First-principles data

With DFT (PBE), we obtain for 2-manganese tetraphosphide a formation energy of -0.39 eV/atom. Calculations on strontium aluminum tantalate [R$\bar{3}$, No. 148] with DFT (PBE) yield a formation energy of -3.06 eV/atom. With DFT (PBE), we obtain for K$_{3}$I$_{2}$BrF$_{10}$ [Cmmm, No. 65] a formation energy of -1.88 eV/atom. With hybrid DFT (HSE06), we obtain for CsRbS3 [Cmc21] a calculated least direct gap of 2.56 eV. Calculations on OsMoBr$_{6}$ (osmium molybdenum bromide) [Pmm2, No. 25] with r2SCAN+U+rVV10 yield a density of 5.66 g/cm³ and an energy above competing phases of 55 meV/atom. Calculations on Sr$_{11}$Bi$_{3}$N$_{3}$Te$_{2}$ [P4mm, No. 99] with DFT (r2SCAN) yield a volume of 31.2 Å³/atom. With GW (G0W0 from r2SCAN), we obtain for Rb2SeS4 [C2/m] a calculated band gap of 2.78 eV. With DFT (r2SCAN), we obtain for YScS$_{2}$ (yttrium scandium sulfide) [R$\bar{3}$m, No. 166] a density of 4.24 g/cm³, an energy above competing phases of 13 meV/atom, a cohesive energy of 5.69 eV/atom and a states at Fermi level of 0.49 per eV per atom. With DFT (r2SCAN), we obtain for diniobium nitride [P$\bar{3}$m1, No. 164] a density of 8.08 g/cm³, a cohesive energy of 6.80 eV/atom and a states at Fermi level of 0.398 per eV per atom. Experiment gives Nb2N (phase not stated) a density of 8.08 g/cm³. With DFT (r2SCAN), we obtain for MnGa$_{2}$N$_{3}$ (manganese gallium nitride) [Imm2, No. 44] a formation energy of -0.47 eV/atom. Calculations on NiB$_{2}$S$_{2}$ [P$\bar{3}$m1, No. 164] with DFT (PBE) yield a shear modulus of 75 GPa and a Young's modulus of 190 GPa. Calculations on NiCrF$_{6}$ (nickel chromium fluoride) [R$\bar{3}$, No. 148] with r2SCAN+U+rVV10 fit to orders, Monte Carlo yield a Curie temperature by the fit to orders of 54 K. With DFT (PBE), we obtain for marcasite chromium diantimonide a density of 7.10 g/cm³, a cohesive energy of 3.12 eV/atom and a states at Fermi level of 0.10 per eV per atom. As measured, it has a density of 7.24 g/cm³ (loellingite). With DFT (r2SCAN), we obtain for Cs$_{2}$Ni(CN)$_{3}$ [I$\bar{4}$, No. 82] a density of 2.52 g/cm³, an energy above competing phases of 47 meV/atom and a cohesive energy of 5.08 eV/atom. With DFT (PBE), we obtain for Sc$_{3}$Mn$_{2}$Ge$_{3}$ (scandium manganese germanide) [Cmcm, No. 63] a formation energy of -0.60 eV/atom. Calculations on barium iodate [P$\bar{3}$, No. 147] with r2SCAN+rVV10 yield a calculated band gap of 4.27 eV. With DFT (r2SCAN), we obtain for FrCs$_{2}$AgAt$_{4}$ [Cm, No. 8] a formation energy of -1.20 eV/atom. Calculations on Cu$_{2}$B$_{2}$S$_{3}$ [R$\bar{3}$c, No. 167] with DFT (PBE) yield a magnetic moment of 0.00 μB/atom. Calculations on K$_{2}$MgCoF$_{6}$ (potassium magnesium cobalt fluoride) [Fm$\bar{3}$m, No. 225] with DFT (r2SCAN) yield a density of 3.52 g/cm³, an energy above competing phases of 4 meV/atom and a cohesive energy of 4.44 eV/atom. Calculations on ordered CrSeBr$_{0.5}$Cl$_{0.5}$ [Pmm2, No. 25] with r2SCAN+rVV10 (remark: the magnetic order is undecided) yield a largest atomic moment of 2.89 μB, a magnetisation of 0.52 T and a lead of parallel spins over the best other order of 0.0 meV per magnetic atom. With r2SCAN+rVV10, we obtain for Tl$_{2}$SnF$_{6}$ (thallium tin fluoride) [P$\bar{3}$m1, No. 164] a density of 7.27 g/cm³, an energy above competing phases of -67 meV/atom and a cohesive energy of 3.99 eV/atom. With r2SCAN+rVV10, we obtain for K$_{2}$Ag$_{2}$GeSe$_{4}$ [Fddd, No. 70] a density of 4.63 g/cm³, an energy above competing phases of -12 meV/atom and a cohesive energy of 3.29 eV/atom. As measured, K2Ag2GeSe4 (orthorhombic) has a density of 4.56 g/cm³ (X-ray density). Calculations on Ac$_{2}$HfSe$_{4}$S [Pbam, No. 55] with hybrid DFT (HSE06) yield a calculated least direct gap of 0.80 eV. With r2SCAN+U+rVV10, we obtain for Mn$_{6}$Ge$_{11}$O$_{28}$ [P$\bar{1}$, No. 2] a density of 5.43 g/cm³ and an energy above competing phases of 34 meV/atom.